First-principles data

Co4Pd3(100) surface (Immm, No. 71), 6.5-Å-thick slab
functional: PET-OMat-S (machine-learned potential)
E_surf: 1.82 J/m²

N2H3I3 (P2_1/m, No. 11), Ge_N defect (4-fold site), 1-in-8 replacement
functional: mTASK
calculated widest DOS gap near the Fermi level EF: 0.851 eV
calculated HOMO-LUMO gap: 0.115 eV

YAgOSe(11-20) surface (R-3m, No. 166), 9.9-Å-thick slab
functional: DFT-LDA
CBM depth below vacuum: 4.23 eV

Hg2Zn3Se4Te(010) surface (Imm2, No. 44), 8.4-Å-thick slab
functional: HSE06 hybrid DFT
CBM depth below vacuum: 3.99 eV

rock-salt sodium hydride, V_Na^× defect, 54-atom simulation cell
functional: AM05
calculated widest DOS gap near the Fermi level EF: 3.699 eV
calculated HOMO-LUMO gap: 0.000 eV

Ti4TaFe5 (P4/mmm, No. 123)
functional: GGA-PBEsol
magnetic moment per atom: 0.08 μB per atom

MnFeSi4 (P4/mmm, No. 123), Pb_Si defect (next to 4 Mn and 1 Si), 1-in-36 replacement
functional: WC
D(E) averaged from about 0.4 eV below to about 0.4 eV above EF: 0.510 states/eV per atom
spin polarization near EF: -8.59 %
maximum local spin moment: 0.699 μ_B

NbVO5(100) surface (P4/nmm, No. 129), 6.8-Å-thick slab
functional: PBEsol+U
remark: doubtful: it includes the strain energy of another functional's geometry
E_surf: 0.61 J/m²